First-principles data

* cubic perovskite KNiF3 in Pm-3m: PBE+U (remark: not the ground state; doubtful) calculated widest gap near the Fermi level 3.721 eV; vs experiment: band gap = 6.2 eV (cubic perovskite, approximate value)
* SrMn2As2 in P-3m1, P_As defect, 1 of 12 replaced: DFT-PBEsol (remark: not the ground state) lattice constant a 3.934 Å, lattice constant c 7.239 Å, mean distance from the doped site to its 4 nearest neighbours 2.288 Å, change in volume per atom -1.126 %
* (010)-oriented TiTaAl4 surface in Amm2, 5.9-Å-thick slab: DFT-PBEsol surface energy 2.0 J/m²
* Ni2Si in Fm-3m, neutral Si vacancy, 24-atom cell: DFT-r2SCAN density of states within about 0.4 eV of the Fermi level 0.380 states/eV per atom